First-principles data

At the r2SCAN level, the (10-13) surface of Zr4Zn3 (space group P6/mmm) shows a work function of 3.69 eV.
According to r2SCAN, Ti4SnN3 (space group P63/mmc) has a formation energy of -1.55 eV per atom.
At the RPBE level, the (001) surface of TiTaCu2 (space group P4/nmm) (slab: large) shows an adsorption energy of H by RPBE of 0.10 eV, an adsorption energy of OH by RPBE of -0.034 eV and an adsorption energy of H less that of OH by RPBE of 0.14 eV.
At the r2SCAN+D4 level, joséite-A (Bi4TeS2) shows a bulk modulus of 36 GPa.
At the r2SCAN level, the (110) surface plane of intermetallic CoIr2 (space group Immm) shows an adsorption energy of H by r2SCAN of -0.587 eV.
According to r2SCAN, ε-VO(PO4) (space group Cc) has a theoretical band gap of 2.03 eV.
At the r2SCAN level, In2Hf5N3 (space group R-3m) shows a net magnetic moment of 0.00 μB per atom.
At the r2SCAN with the RPA's correction level, L12 Pt3Sn (space group Pm-3m) shows a mean energy of a set of vacancies with the RPA's correction of 1.01 eV.
At the r2SCAN level, magnesium zinc telluride (Mg2ZnTe3) (space group Cc) shows an electronic permittivity by r2SCAN of 5.76.
According to r2SCAN, the (01-1) surface plane of Zn15SnGe16As8P24 (space group P1) has a surface energy of 0.78 J/m².
At the r2SCANh level, wurtzite-derived orthorhombic ZnSnN2 (space group Pna21) shows a volume of 13.4 Å³ per atom.
At the r2SCAN level, a dilute solid solution of copper in Ti4CN3 (space group Pm-3m) shows a heat of solution of Cu of 2.48 eV, a heat of solution of Cu at saturation of 2.48 eV, a change of volume by one atom of Cu of 0.7 Å³ and an excess of the heat at saturation over that from the element of 0.00 eV.
According to r2SCAN, ordered Mg0.5Cd0.5O (space group R-3m) has an elongation of the equilibrium shape of 1.02, a flatness of the equilibrium shape of 1, a share of the equilibrium shape on its main form of face of 100 %, a mean surface energy of the equilibrium shape of 0.84 J/m², a formation energy of a 5 nm particle of -1.969 eV per atom and a sphericity of the equilibrium shape of 0.81.
At the r2SCAN+rVV10 level, In2SnSe (space group I-42d) shows a volume of 32.6 Å³ per atom.
According to r2SCAN, Ti2P5O16 (space group P2/c) (remark: the magnetic order is undecided) has a net magnetic moment of 0.04 μB per atom.
According to r2SCAN, intermetallic Mg2CoGa3 (space group Cmcm) (remark: the magnetic order is undecided) has a largest atomic moment of 0.63 μB, a magnetisation of 0.06 T, a size of the spin polarisation at Fermi level of 15 % and a lead of parallel spins over the best other order of -2 meV per magnetic atom.
At the r2SCAN level, the (10-12) surface of MnFe2Co3 (space group P-3m1) (slab: large) shows an adsorption energy of N by r2SCAN of -1.04 eV, an adsorption energy of O by r2SCAN of -0.99 eV and an adsorption energy of N less that of O by r2SCAN of -0.045 eV.
According to r2SCAN, Cu2CdSiSeS3 (space group Cm) has a density of 4.63 g/cm³, an energy above competing phases of 14 meV/atom and a cohesive energy of 3.70 eV/atom.
According to HSE06, DyMoO4Br (space group P-1) (remark: 4f moments left out) has a net magnetic moment of 0.00 μB per atom.
At the r2SCAN+rVV10 level, Tl3SbO4 (space group P63) shows a density of 7.78 g/cm³, an energy above competing phases of 126 meV/atom and a cohesive energy of 3.71 eV/atom.
According to DD-RSH-CAM with spin-orbit coupling, barium tin oxide (BaSnO3) (space group R-3) has a theoretical band gap of 5.84 eV. Measurements on BaSnO3 (cubic perovskite, Pm-3m) find a band gap of 2.99 eV (single crystal, 298 K, indirect, melt-grown, undoped, optical absorption).
According to the study of adsorption in HSE06+D4 (starting from r2SCAN's structures), the (10-11) surface plane of samarium iridium boride (SmIr3B2) (space group P6/mmm) has an adsorption energy of H by HSE06+D4 of -0.88 eV, an adsorption energy of S by HSE06+D4 of -2.68 eV and an adsorption energy of H less that of S by HSE06+D4 of 1.80 eV.
At the r2SCAN level, MgTa2N3 (space group Immm) shows a shear modulus of 162 GPa and a Young's modulus of 411 GPa.
According to r2SCAN, Rb3Y(BO3)2 (space group Pnnm) has a net magnetic moment of 0.00 μB per atom.
At the r2SCAN+U level, the (100) surface plane of Ca3CuNi4(SO4)8 (space group P-1) shows a surface energy of 0.48 J/m².
At the r2SCAN level, intermetallic Sc4Rh3Cu (space group Im-3m) shows a net magnetic moment of 0.00 μB per atom.
According to r2SCAN+U, a neutral Mn vacancy in Ag2MgMnO4 (space group P2/m) (Mn-rich) has a formation energy of 9.29 eV.
According to r2SCAN, the (11-20) surface of GdNi2Zn3 (space group P6/mmm) has a work function of 3.87 eV.
According to HSE06 with spin-orbit coupling where it matters, at 300 K, DyCuOSe (space group P4/nmm) (remark: without spin-orbit coupling) has a density-of-states mass of the holes in HSE06 of 2.23 mₑ.
According to r2SCAN+U, Co8ScO4(PO4)3F4 (space group P1) has a shear modulus of 37 GPa and a Young's modulus of 99 GPa.
According to PBEsol, tantalum carbide (Ta3C) (space group R-3m) has a volume of 14.8 Å³ per atom.
According to DD-r2SCANH with spin-orbit coupling, silver cadmium aluminum sulfide (AgCd2AlS4) (space group I-42m) has an excess of the least direct gap over the band gap by DD-r2SCANH of 0.04 eV.